Computed values

* rhombohedral perovskite KNbO3, -1% biaxial strain in the (10-10) plane: B3PW91 computed smallest direct gap 4.398 eV